With DFT (r2SCAN), we obtain for barium antimonide (Ba5Sb3) (P63/mcm) an enthalpy of formation of -1.26 eV per atom.

Calculations on Ge2VO6 (P42/mnm) with r2SCAN+U yield an enthalpy of formation of -2.10 eV per atom.